Computed values

HSE06 run on TeO2 (space group Fdd2), Cl on O's site finished: (+1/0) defect level above the top of the valence band = 2.93 eV, (+1/0) defect level below the bottom of the conduction band = 1.47 eV, (0/-1) defect level above the top of the valence band = 2.94 eV, (0/-1) defect level below the bottom of the conduction band = 1.46 eV
HSE06 run on α-cristobalite germanium oxide, As atom occupying a Ge lattice site finished: (+1/-1) defect level above the top of the valence band = 4.09 eV, (+1/-1) defect level below the bottom of the conduction band = 1.36 eV
r2SCAN with HSE06 band edges run on LiAlGe (space group F-43m), antisite Al on the Li sublattice (remark: further charges may be stable) finished: (+2/+1) defect level above the top of the valence band = 0.37 eV, (+2/+1) defect level below the bottom of the conduction band = 0.05 eV, (+1/0) defect level above the top of the valence band = 0.40 eV, (+1/0) defect level below the bottom of the conduction band = 0.01 eV
HSE06 run on Ga27As26N (space group P1), N vacancy finished: (+1/-1) defect level above the top of the valence band = 0.72 eV, (+1/-1) defect level below the bottom of the conduction band = 0.34 eV
DD-RSH-CAM run on Ba2BN2F (space group Pnma), antisite F on the N sublattice, Wyckoff 4c, x = 0.31, y = 0.25, z = 0.74 finished: (+2/0) defect level above the top of the valence band = 1.71 eV, (+2/0) defect level below the bottom of the conduction band = 3.13 eV, (0/-1) defect level above the top of the valence band = 4.18 eV, (0/-1) defect level below the bottom of the conduction band = 0.66 eV, (-1/-2) defect level above the top of the valence band = 4.52 eV, (-1/-2) defect level below the bottom of the conduction band = 0.32 eV
r2SCAN with HSE06 band edges run on Y2Si2O7 (YDS) (space group P2_1/m), C atom occupying an O lattice site, atomic position 2e: 0.99, 0.25, 0.34 (remark: further charges may be stable) finished: (+4/+2) defect level above the top of the valence band = 2.66 eV, (+4/+2) defect level below the bottom of the conduction band = 4.41 eV, (+2/0) defect level above the top of the valence band = 2.76 eV, (+2/0) defect level below the bottom of the conduction band = 4.31 eV, (-1/-2) defect level above the top of the valence band = 4.51 eV, (-1/-2) defect level below the bottom of the conduction band = 2.56 eV
HSE06 run on Ba2P2Se6 (barium hexaselenohypodiphosphate) (space group P2_1/c), N atom occupying a Se lattice site, atomic position 4e: 0.15, 0.2, 0.96 finished: (+1/0) defect level above the top of the valence band = 0.39 eV, (+1/0) defect level below the bottom of the conduction band = 2.75 eV, (0/-1) defect level above the top of the valence band = 0.95 eV, (0/-1) defect level below the bottom of the conduction band = 2.18 eV
PBE0 run on β-silicon nitride, H-vacancy pair (H_i–V_N) finished: (-2/-3) defect level above the top of the valence band = 6.07 eV